First-principles data

* bare tetragonal SrTiO3(001), TiO2-ended, ordered monolayer of the amine C10H6F17N (R-NH2 → RNH2*, R = 1H,1H,2H,2H-perfluorodecyl), 1.65 molecules per nm², 1 per cell: optB88-vdW on rev-vdW-DF2 geometries (remark: not checked against measurements) SAM formation energy per molecule vs the unfunctionalized surface and gas-phase precursor (negative if exothermic) -2.61 eV
* pristine RuAl(110), ordered monolayer of the thiol C6H5F9S (R-SH → RS* + ½ H2, R = 1H,1H,2H,2H-perfluorohexyl), areal density 2.28 nm⁻², 2-molecule supercell: BEEF-vdW on rev-vdW-DF2 geometries (remark: not checked against measurements; r2SCAN+rVV10's magnetism here may be an artefact) SAM formation energy per molecule vs the unfunctionalized surface and gas-phase precursor (negative if exothermic) -2.18 eV, work function of the bare surface 4.92 eV
* pristine Ni(111), ordered monolayer of the phosphonic acid C8H19O3P (R-PO(OH)2 → RPO3H* + ½ H2, R = octyl), areal density 4.81 nm⁻², 1-molecule supercell: r2SCAN+rVV10 on rev-vdW-DF2 geometries (remark: not checked against measurements) SAM formation energy per molecule vs the unfunctionalized surface and gas-phase precursor (negative if exothermic) -2.46 eV, work function of the bare surface 5.02 eV
* pristine Al(111), ordered monolayer of the carboxylic acid C13H23F3O2 (R-COOH → RCOO* + ½ H2, R = 12,12,12-trifluorododecyl), areal density 4.84 nm⁻², 1-molecule supercell: r2SCAN+rVV10 on rev-vdW-DF2 geometries (remark: not checked against measurements; a thicker slab binds a little more weakly) SAM formation energy per molecule vs the unfunctionalized surface and gas-phase precursor (negative if exothermic) -2.79 eV
* pristine Ta(110), ordered monolayer of the sulfonic acid C12H26O3S (R-SO3H → RSO3* + ½ H2, R = dodecyl), areal density 3.72 nm⁻², 2-molecule supercell: r2SCAN+rVV10 on rev-vdW-DF2 geometries (remark: not checked against measurements) SAM formation energy per molecule vs the unfunctionalized surface and gas-phase precursor (negative if exothermic) -3.72 eV, work function of the bare surface 5.01 eV
* bare rutile TiO2(110), ordered monolayer of the thiol C6H6S (R-SH → RS* + H*, R = phenyl, H* on a surface anion), 2.61 molecules per nm², 1 per cell: optB88-vdW on rev-vdW-DF2 geometries (remark: not checked against measurements; sensitive to the slab's thickness) SAM formation energy per molecule vs the unfunctionalized surface and gas-phase precursor (negative if exothermic) -1.30 eV